DFT results

When ordered BeMgSe₀.₅Te₁.₅ (space group R3m, #160) is calculated with DD-RSH-CAM, the computed electronic band gap is 3.3 eV.
When CoPtNi2 (space group F222) is calculated with r2SCAN meta-GGA, the computed electronic band gap is 0.0 eV.
We ran DFT (PBEsol) on Pt3Sb (space group P63/mmc) (on the lattice of Rh3Sb) and found that its computed electronic band gap is 0.0 eV.
When chalcopyrite cadmium germanium arsenide (space group I4̄2d, #122) (shear strain of +3.6% between the [001] and [110] directions) is calculated with r2SCAN meta-GGA (remark: doubtful: the gap is so narrow that the bands may be crossed or inverted), the computed electronic band gap is 0.1 eV. Experiment gives unstrained CdGeAs2 (chalcopyrite, I-42d) a band gap of 0.53 eV (298 K).